compound & symmetry & case & functional & off-center displacement of H [angstrom] \\
\hline
wurtzite InN & P6_3mc, #186 & H_N, defect charge of +2 & DFT-r2SCAN & 0.19 \\
alpha-Ga2O3 & R-3c & H on O's site, charge +1 & DFT-r2SCAN & 0.27 \\
beta-Si3N4 & - & H_N, N site at Wyckoff position 2c (3-fold axis), q = +2 & DFT-r2SCAN & 0.32 \\